{"compound": "near-interface N dangling bond back-bonded to two Si for Si2N2O on Si(001)", "system": "0.9 Å into the amorphous Si2N2O from interface 1, total charge 0, reaction: N-H → bare N + H in a nearby bond", "method": "hybrid DFT (HSE06)", "remark": "one path at one site in one model; the atom ends bonded to another, not bare; the bonds that change differ from those named; not checked against measurements", "energy of the final state relative to the neutral passivated site alone [eV]": 0.86}
{"compound": "C_3≡Si• defect near the interface of SiO2 on the polar faces of 4H-SiC", "system": "0.8 Å into the 4H-SiC from interface 1, the Si face, (0001), of 4H-SiC against SiO2, total charge 0, reaction: Si-H → bare Si + H in a nearby bond", "method": "HISS", "remark": "one path at one site in one model; the bonds that change differ from those named; an end point may not be fully relaxed; the path dips below its end; the same calculation in HSE06 missed its lab check", "energy of the final state relative to the neutral passivated site alone [eV]": 2.3}